Within HSE06 hybrid DFT, H_i in amorphous InGaZnO4 with a low mass density of 5.53 g/cm³ (mean across 4 OH sites, each with 1 In and 1 Ga next to its O, Fermi level at the bottom of the conduction band, with respect to ½H2) (remark: a learned potential made the glass; not checked against measurements) is found to have a formation energy (charge +1) of -0.62 eV.

Within r²SCAN+rVV10//rev-vdW-DF2, MoO2Cl2(ads) → MoOCl2(ads) + O(ads) on Mo(110) at a CH3 precoverage of 3.6 nm⁻² (slab cell with a surface area of 1.12 nm²) (remark: the same calculation in rev-vdW-DF2 missed its lab check on clean surfaces' barriers) is found to have an energy of the transition state relative to the gas-phase reactant of -5.09 eV and an energy of the transition state less that on the clean surface, both relative to the gas of 0.12 eV.